Simulation summary

## LiMnO2 (I-42d)
r2SCAN+U results
ρ: 3.88 g/cm³
energy relative to competing phases: 225 meV atom⁻¹
experiment: LiMnO2 (orthorhombic, Pmmn): density = 4.2 g/cm³